Simulation summary

[DFT-r2SCAN] Ba2PdPt4Sb3 (space group P-4m2): ħω_p = 3.82 eV, root-mean-square Fermi velocity = 5.14 ×10⁵ m/s, interconnect figure of merit ρλ = 17.9 ×10⁻¹⁶ Ω m², lowest plasma frequency ωp = 2.90 eV, ωp,max = 4.21 eV, resistivity × MFP along the best axis = 15.0 ×10⁻¹⁶ Ω m²
[DFT-r2SCAN] MnPtRuTa (space group Pmmm): ħω_p = 3.27 eV, root-mean-square Fermi velocity = 3.41 ×10⁵ m/s, interconnect figure of merit ρλ = 18.5 ×10⁻¹⁶ Ω m², lowest plasma frequency ωp = 1.46 eV, ωp,max = 4.18 eV, resistivity × MFP along the best axis = 12.2 ×10⁻¹⁶ Ω m²
[DFT-r2SCAN] SrCu2AlS4 (space group I-42m): ħω_p = 1.55 eV, root-mean-square Fermi velocity = 2.28 ×10⁵ m/s, interconnect figure of merit ρλ = 49.7 ×10⁻¹⁶ Ω m², lowest plasma frequency ωp = 0.57 eV, ωp,max = 1.85 eV, resistivity × MFP along the best axis = 34.8 ×10⁻¹⁶ Ω m²
[DFT-r2SCAN] Ca3In5Ni2 (space group P4/mbm): ħω_p = 3.72 eV, root-mean-square Fermi velocity = 4.96 ×10⁵ m/s, interconnect figure of merit ρλ = 20.0 ×10⁻¹⁶ Ω m², lowest plasma frequency ωp = 3.18 eV, ωp,max = 4.62 eV, resistivity × MFP along the best axis = 12.0 ×10⁻¹⁶ Ω m²